Simulation summary

Crystal	Space group	Case	Theory	Remark	Bulk modulus B0 [GPa]	experimental value
In4GaN5	I-4m2	-	r²SCAN	-	148	-
V6WFe	#38	-	SevenNet-l3i5 (machine-learned potential)	-	195	-
AgCl3	R-3m	-	PET-OMat-S (machine-learned potential)	-	24	-
TiMo3	#225	-	EAM (force field)	-	209	-
Sc2Ag2Cu2CdIn	P-4m2	-	PET-MAD-S 1.6 (machine-learned potential)	-	83	-
Mn2In3	#83	-	GGA-PBEsol	not the ground state	72	-
In2Al5As4P3	#160	-	PET-OMat-S (machine-learned potential)	-	66	-
Ag2Sn3	#194	-	PET-OMAD-S (machine-learned potential)	-	62	-
NbMnGa	#194	-	GGA-PBEsol	-	153	-
Sc5HfLi4	P4/mmm	on the lattice of Sc5HfCu4	PET-OMat-S (machine-learned potential)	-	66	-
InB2NSb2	#156	-	HSE	-	104	-
cubic double perovskite Ba2ZnUO6	-	-	GGA-PBEsol	-	122	-
Ca3AsBrCl2	P4/mmm	on the lattice of Ca3PBrCl2	GGA-PBEsol	-	46	-
VCr2InB4	#47	-	r²SCAN	-	216	-
zinc blende mercuric sulfide	-	-	rev-vdW-DF2	-	54	HgS (phase not stated): bulk modulus = 68.6 GPa
Zn4InGaO7	#194	-	GGA-PBEsol	-	157	-
ordered CaIn0.8Al0.2	#123	-	GGA-PBEsol	-	39	-
Nb6PdGa	#147	-	MACE-MPA-0 (machine-learned potential)	-	148	-
PtAgRu6	P4/mmm	-	GGA-PBEsol	-	299	-
Al3N2As	#155	-	rVV10	-	39	-
MnFeGa	#62	-	r²SCAN	-	125	-
Sn2CdS3	#65	Cmmm-type ordering	MACE-MPA-0 (machine-learned potential)	-	56	-
CaLa5S8	#82	-	PET-OMat-S (machine-learned potential)	-	67	-
Ir3Al3Si	#166	-	r²SCAN	-	214	-